{"compound": "monoclinic Au3 C3 Ti2 V4", "space_group": "C2/c, #15", "method": "r2SCAN meta-GGA", "C 2p orbital occupancy per atom": 3.3, "centre of gravity of the occupied C 2p states with respect to the Fermi energy [eV]": -4.29}
{"compound": "K3CePm2Se6", "space_group": "C2/m", "method": "r²SCAN+rVV10", "K 3p orbital occupancy per atom": 6.0, "barycentre of the filled part of the K 3p band referenced to the valence band edge Ev [eV]": -14.36, "Ce 5d orbital occupancy per atom": 1.7, "Ce 4f orbital occupancy per atom": 1.2, "barycentre of the filled part of the Ce 4f band referenced to the valence band edge Ev [eV]": -0.23, "Pm 5d orbital occupancy per atom": 1.8}
{"compound": "monoclinic Ac2 K3 O6 Tl1", "space_group": "C2/m, #12", "method": "r2SCAN meta-GGA", "K 3p orbital occupancy per atom": 5.9, "barycentre of the filled part of the K 3p band referenced to the valence band edge Ev [eV]": -12.46, "Tl 6s orbital occupancy per atom": 0.8, "barycentre of the filled part of the Tl 6s band referenced to the valence band edge Ev [eV]": -4.83, "Tl 6p orbital occupancy per atom": 0.7, "barycentre of the filled part of the Tl 6p band referenced to the valence band edge Ev [eV]": -2.04}
{"compound": "tetragonal Ba1 Hf1 S1 Se2", "space_group": "P4/mmm, #123", "method": "r²SCAN+rVV10", "Ba 5p orbital occupancy per atom": 6.0, "barycentre of the filled part of the Ba 5p band referenced to the valence band edge Ev [eV]": -13.26, "Hf 5d orbital occupancy per atom": 2.8, "Se 4p orbital occupancy per atom": 4.9, "barycentre of the filled part of the Se 4p band referenced to the valence band edge Ev [eV]": -2.42, "S 3p orbital occupancy per atom": 4.9}
{"compound": "hexagonal Ga3 V2 Zr3", "space_group": "P6_3/mcm, #193", "method": "r2SCAN meta-GGA", "Zr 4d orbital occupancy per atom": 3.0, "centre of gravity of the occupied Zr 4d states with respect to the Fermi energy [eV]": -1.52, "V 3d orbital occupancy per atom": 3.8, "centre of gravity of the occupied V 3d states with respect to the Fermi energy [eV]": -1.23, "Ga 4s orbital occupancy per atom": 1.1, "centre of gravity of the occupied Ga 4s states with respect to the Fermi energy [eV]": -6.47}
{"compound": "monoclinic Ag5 Cl8", "space_group": "C2/m, #12", "method": "r²SCAN+rVV10", "Ag 4d orbital occupancy per atom": 9.7, "centre of gravity of the occupied Ag 4d states with respect to the Fermi energy [eV]": -2.98, "Cl 3p orbital occupancy per atom": 5.5, "centre of gravity of the occupied Cl 3p states with respect to the Fermi energy [eV]": -2.89}
{"compound": "tetragonal Ga1 In4 Mg4", "space_group": "I4/mmm, #139", "method": "r2SCAN meta-GGA", "Ga 4p orbital occupancy per atom": 2.7, "centre of gravity of the occupied Ga 4p states with respect to the Fermi energy [eV]": -3.08}
{"compound": "Ba5Bi2O2", "space_group": "P4/mmm", "method": "r²SCAN+rVV10", "O 2p orbital occupancy per atom": 5.3, "barycentre of the filled part of the O 2p band referenced to the valence band edge Ev [eV]": -2.59}
{"compound": "Ag3SbO4", "space_group": "P4122", "method": "r2SCAN meta-GGA", "Ag 4d orbital occupancy per atom": 9.8, "barycentre of the filled part of the Ag 4d band referenced to the valence band edge Ev [eV]": -2.42, "Sb 5s orbital occupancy per atom": 0.7, "barycentre of the filled part of the Sb 5s band referenced to the valence band edge Ev [eV]": -8.94, "Sb 5p orbital occupancy per atom": 1.1, "barycentre of the filled part of the Sb 5p band referenced to the valence band edge Ev [eV]": -5.64}
{"compound": "rhombohedral S1 Sn1 Ti2", "space_group": "R3m, #160", "method": "r2SCAN meta-GGA", "S 3p orbital occupancy per atom": 4.5, "centre of gravity of the occupied S 3p states with respect to the Fermi energy [eV]": -6.29}
{"compound": "orthorhombic Al1 Bi2 Cs1 Rb2", "space_group": "Ibam, #72", "method": "r²SCAN+rVV10", "Cs 5p orbital occupancy per atom": 6.0, "barycentre of the filled part of the Cs 5p band referenced to the valence band edge Ev [eV]": -10.19, "Rb 4p orbital occupancy per atom": 6.0, "barycentre of the filled part of the Rb 4p band referenced to the valence band edge Ev [eV]": -12.33, "Al 3p orbital occupancy per atom": 1.9, "Bi 6s orbital occupancy per atom": 1.7}
{"compound": "tetragonal Ag1 Mg3 Ni2", "space_group": "P4/mmm, #123", "method": "r2SCAN meta-GGA", "Ni 3d orbital occupancy per atom": 9.1, "centre of gravity of the occupied Ni 3d states with respect to the Fermi energy [eV]": -1.66, "Ag 4d orbital occupancy per atom": 9.9, "centre of gravity of the occupied Ag 4d states with respect to the Fermi energy [eV]": -5.34}
{"compound": "triclinic C13H15Cl4N3O2Sn", "space_group": "P-1, #2", "method": "r²SCAN+rVV10", "Cl 3p orbital occupancy per atom": 5.5, "barycentre of the filled part of the Cl 3p band referenced to the valence band edge Ev [eV]": -2.07}
{"compound": "orthorhombic I3 Pb1 Tl1", "space_group": "Cmcm, #63", "method": "r²SCAN+rVV10", "Tl 6s orbital occupancy per atom": 2.0, "barycentre of the filled part of the Tl 6s band referenced to the valence band edge Ev [eV]": -4.00, "Tl 6p orbital occupancy per atom": 0.9, "Pb 6s orbital occupancy per atom": 2.0, "barycentre of the filled part of the Pb 6s band referenced to the valence band edge Ev [eV]": -6.91, "Pb 6p orbital occupancy per atom": 1.6}
{"compound": "trigonal C2 Hf3 Nb1 Sn2", "space_group": "P3m1, #156", "method": "r2SCAN meta-GGA", "Hf 5d orbital occupancy per atom": 3.0, "Nb 4d orbital occupancy per atom": 4.2, "centre of gravity of the occupied Nb 4d states with respect to the Fermi energy [eV]": -3.05, "Sn 5s orbital occupancy per atom": 1.4, "centre of gravity of the occupied Sn 5s states with respect to the Fermi energy [eV]": -7.94, "Sn 5p orbital occupancy per atom": 2.7}
{"compound": "tetragonal Fe1 La1 P2 Ru1", "space_group": "I-4m2, #119", "method": "r2SCAN meta-GGA", "La 5d orbital occupancy per atom": 2.2, "centre of gravity of the occupied La 5d states with respect to the Fermi energy [eV]": -2.94, "La 4f orbital occupancy per atom": 0.2, "centre of gravity of the occupied La 4f states with respect to the Fermi energy [eV]": -1.89, "Fe 3d orbital occupancy per atom": 7.0, "centre of gravity of the occupied Fe 3d states with respect to the Fermi energy [eV]": -1.88}
{"compound": "monoclinic Cl6 Cu1 Fe2", "space_group": "Cc, #9", "method": "r²SCAN+U+rVV10", "Cu 3d orbital occupancy per atom": 9.4, "barycentre of the filled part of the Cu 3d band referenced to the valence band edge Ev [eV]": -1.94, "Fe 3d orbital occupancy per atom": 6.2, "barycentre of the filled part of the Fe 3d band referenced to the valence band edge Ev [eV]": -4.03, "Cl 3p orbital occupancy per atom": 5.6, "barycentre of the filled part of the Cl 3p band referenced to the valence band edge Ev [eV]": -2.84}
{"compound": "monoclinic Nb3 S4", "space_group": "C2/m, #12", "method": "r2SCAN meta-GGA", "Nb 4d orbital occupancy per atom": 4.1, "centre of gravity of the occupied Nb 4d states with respect to the Fermi energy [eV]": -3.03, "S 3p orbital occupancy per atom": 4.5, "centre of gravity of the occupied S 3p states with respect to the Fermi energy [eV]": -4.48}
{"compound": "tetragonal Ge2 La1 Pd1 Zn1", "space_group": "I-4m2, #119", "method": "r2SCAN meta-GGA", "La 5d orbital occupancy per atom": 2.2, "centre of gravity of the occupied La 5d states with respect to the Fermi energy [eV]": -2.65, "La 4f orbital occupancy per atom": 0.2, "centre of gravity of the occupied La 4f states with respect to the Fermi energy [eV]": -1.92, "Pd 4d orbital occupancy per atom": 9.3, "centre of gravity of the occupied Pd 4d states with respect to the Fermi energy [eV]": -3.43}
{"compound": "Sc8GeP3Se4", "space_group": "R-3m", "method": "r2SCAN meta-GGA", "Sc 3d orbital occupancy per atom": 1.8, "centre of gravity of the occupied Sc 3d states with respect to the Fermi energy [eV]": -3.19, "Ge 4s orbital occupancy per atom": 1.4, "centre of gravity of the occupied Ge 4s states with respect to the Fermi energy [eV]": -8.84, "Ge 4p orbital occupancy per atom": 3.4, "centre of gravity of the occupied Ge 4p states with respect to the Fermi energy [eV]": -2.22}
{"compound": "orthorhombic B10 Ir1 Y2", "space_group": "Pbam, #55", "method": "r2SCAN meta-GGA", "Y 4d orbital occupancy per atom": 1.7, "centre of gravity of the occupied Y 4d states with respect to the Fermi energy [eV]": -4.32, "Ir 5d orbital occupancy per atom": 7.7, "centre of gravity of the occupied Ir 5d states with respect to the Fermi energy [eV]": -4.00, "B 2p orbital occupancy per atom": 2.5, "centre of gravity of the occupied B 2p states with respect to the Fermi energy [eV]": -5.44}
{"compound": "Ni3Sn-type LaAl3", "method": "r2SCAN meta-GGA", "La 5d orbital occupancy per atom": 2.5, "centre of gravity of the occupied La 5d states with respect to the Fermi energy [eV]": -1.79, "La 4f orbital occupancy per atom": 0.1, "centre of gravity of the occupied La 4f states with respect to the Fermi energy [eV]": -1.23, "Al 3p orbital occupancy per atom": 2.1, "centre of gravity of the occupied Al 3p states with respect to the Fermi energy [eV]": -2.90}
{"compound": "tetragonal Cl4 Mg1 Sr1", "space_group": "I4_1/a, #88", "method": "r²SCAN+rVV10", "Cl 3p orbital occupancy per atom": 5.8, "barycentre of the filled part of the Cl 3p band referenced to the valence band edge Ev [eV]": -1.30}
{"compound": "CaMgBr4", "space_group": "C2/m", "method": "r²SCAN+rVV10", "Br 4p orbital occupancy per atom": 5.7, "barycentre of the filled part of the Br 4p band referenced to the valence band edge Ev [eV]": -1.40}